Calculated properties

PBEsol on r2SCAN geometries run on Mo(110)–amorphous Al2O3–Mo(110) junction with O added at an areal density of 6.2 nm⁻², Mg on Al's site (2.5 Å into the amorphous Al2O3 from the electrode's outer plane; nearest its centre are Mg at 0.0 Å, O at 1.9 Å and O at 2.0 Å) in a stack (remark: atoms' shifts narrowly missed their lab check; one small model of the interface; the stack has a lower, rebuilt form) finished: defect-induced initial-state Mo 3d core-level shift for one atom 3.0 Å from the defect center = 0.00 eV, defect-induced initial-state Al 2p binding-energy shift for one atom 3.1 Å from the defect center (lower-valued of 2 site types at that distance) = -0.51 eV, initial-state ΔBE(Al 2p) due to the defect (single atom, higher ΔBE of 2 site types 3.1 Å from defect center) = -0.36 eV, defect-induced Mo 3d XPS binding energy shift in the initial-state approximation, averaged over 2 atoms located 3.2 Å from the center of the defect = 0.03 eV, defect-induced initial-state O 1s core-level shift for one atom 3.2 Å from the defect center = -0.20 eV, defect-induced initial-state Al 2p core-level shift for one atom 3.2 Å from the defect center = -0.20 eV
r2SCAN+rVV10 with PBEsol's Born charges and ε∞ run on rutile TiO2 with 2 N for O and 1 O vacancy in 8 formula units, lowest arrangement found, stress-free, space group Imm2, the ideal rutile cell's axes a ≤ b, single domain at 0 K and fixed strain (remark: this method missed its lab check; undoped rutile TiO2 comes out much too soft) finished: large-signal ε_r (E ∥ c, ±1 MV/cm) = 85.6, c-axis induced polarization at E = 1 MV/cm = 7.49 μC cm⁻², stored energy density U under an electric field of 1 MV/cm along c = 3.67 J/cm³
PBE0-D3(BJ)//ωB97X-D3(BJ) run on gas-phase dissociative ionization e⁻ + HfH(vinyl)3 → HfH(vinyl)2 + C2H3⁺ + 2 e⁻ (remark: not checked against measurements) finished: reaction threshold energy from thermochemistry at 0 K = 12.38 eV
LAK on r2SCAN geometries run on amorphous multicomponent oxide with In, Ga and Zn cations in a mole ratio of 1:3:6, Zn atom (bonded to 4 O at 1.93 to 2.07 Å), defect-free, melt-quenched sample 1 (remark: such values missed their lab check; a learned potential made the glass) finished: ⁶⁷Zn NMR quadrupolar coupling parameter C_Q = -17.8 MHz
r2SCAN-D4//ωB97X-D3(BJ) run on gaseous ZrCp, name: (cyclopentadienyl)zirconium (remark: the doublet is spin-contaminated, so the true gap may differ much; a ground state's spin is unsure) finished: electronic energy of the doublet relative to the quartet = 0.22 eV
CCSD(T)//ωB97X-D3(BJ) run on RuO(OH)2⁺ + O + 2e⁻ channel in electron ionization of gaseous RuO2(OH)2 (remark: not checked against measurements; some of this molecule's thresholds have a large triples correction) finished: reaction threshold energy from thermochemistry at 0 K = 13.50 eV
DFT-PBEsol run on hydroxylated α-Al2O3(0001) (15.3 bridging OH/nm²), band of the bend of OH bonded to two Al and Hf (the higher in wavenumber of 2 such; 2 modes per cell) at the reacting site after the step O-H* + HfCl4 → O-HfCl3* + HCl, 1.4 nm² surface cell (remark: not checked against measurements; the product may have lower forms; rough, from few k-points) finished: infrared intensity per cell, sum of the two in-plane polarizations = 250 km/mol
harmonic transition-state theory on RPBE//rev-vdW-DF2 run on cyclo[CCH(O)CH2CH2CHCH]* + * → cyclo[CCH(O)CH2CHCHCH]* + H* over Ru(10-11) finished: 200 °C forward rate constant, log10(k/s⁻¹) = 10.1, 300 °C forward rate constant, log10(k/s⁻¹) = 10.7, 400 °C forward rate constant, log10(k/s⁻¹) = 11.1, log10(k_rev/s⁻¹) at 300 °C, per site at unit coverages = 6.9
r2SCAN+rVV10 run on hydrogenated amorphous silicon carbon nitride (SiCN:H) with 39 at.% H (model composition Si36N22C28H54), reaction Si-H + HF → Si-F + H2 of one molecule with one Si-H bond, one representative scissile bond of 1.49 Å, first coordination shells: 1 H and 3 C around the attacked Si, 1 Si around the leaving H (remark: not checked against measurements; the glass is a bond-switching model) finished: energy of the molecular precursor state relative to the gas-phase molecule plus the empty glass = -0.43 eV
DFT-HSE06 run on indium gallium zinc oxide [P2/m, no. 10], point defect Re_{Ga}, cation-ordered cell, M = 1 μB at charge +3, M = 2 μB at charge +2 finished: (3+/2+) charge transition level above the VBM = 1.17 eV, (3+/2+) charge transition level below the CBM = 1.85 eV
binary-encounter-Bethe (BEB) theory on Hartree-Fock orbitals with an ωB97M-V threshold run on gaseous Cu(nacnac)(CO), name: carbonyl(N,N'-dimethyl-2,4-pentanediiminato)copper (remark: not checked against measurements; Hartree-Fock's electronic state may differ from DFT's) finished: peak total electron-impact ionisation cross-section = 25.6 Å², electron energy at the ionization cross section maximum = 86 eV
r2SCAN on r2SCAN+rVV10 geometries run on fluorinated monoclinic HfO2(-111) with a surface F density of 18.3 × 10¹⁴ cm⁻², surface Hf atom (bonded to 4 F and 4 O; 2.2 Å below the adsorbate-free surface's top heavy atom) beside intact adsorbed RuO4, coverage 0.76 × 10¹⁴ cm⁻² (remark: the surface is metastable, as it has a lower form; a bond of the surface opens) finished: Hf Bader charge (ground state) = 2.74 e, Q_Bader of Hf (final state, incl. core-hole charge) = 2.93 e